Computed values

HSE06 on r2SCAN+rVV10 geometries predicts that a freestanding HfO2 membrane with (001) faces and 8 cation layers, derived from the polar oIII polymorph (Pca2_1) (polar axis: c, substitution: O → 2 F, substitutions per face per cell: 2, cell area: 26 Å², face labels: by as-cut polarization) (remark: not checked against measurements; the film left that phase as it relaxed, and what it became depends on the search) has a slab excess energy over the bulk crystal and isolated HF and H2O at 0 K, divided by the combined area of both faces of -1.574 J m-2, a ΔE vs. bulk m-phase (P21/c) and free HF and H2O at 0 K of -249.3 meV per cation and a vacuum level (VL) offset of the +P face with respect to the −P face of 0.00 eV.